First-principles data

- 4H-SiC, interstitial N (Nᵢ), spin-polarized, total moment 1 μB at charge state 0 and 0 μB at charge state -1, not the lowest-energy structure but a metastable one at charge state 0: HSE06 (remark: such values missed their lab check) emission width at 0 K (hole capture at charge -1) 0.35 eV
- Si, H–C complex (Hᵢ–Cᵢ), spin magnetic moments of 0 and 1 μB in charge states +1 and 0, respectively: DD-r²SCAN (remark: such values missed their lab check) emission width at 0 K (hole capture at charge 0) 0.14 eV
- m-HfO₂, Cu-on-Hf substitution (CuHf), spin-polarized, total moment 1 μB at charge state 0 and 2 μB at charge state -1, not the lowest-energy structure but a metastable one at charge state -1: HSE06 (remark: the same atoms are lower as another defect; such values missed their lab check) emission width at 0 K (electron capture at charge 0) 0.57 eV
- β-Si₃N₄, Pt-on-Si substitution (PtSi), spin magnetic moments of 1 and 0 μB in charge states -1 and -2, respectively: r2SCAN (remark: the spin is unsure; such values missed their lab check) emission width at 0 K (electron capture at charge -1) 0.45 eV, emission width at 0 K (hole capture at charge -2) 0.49 eV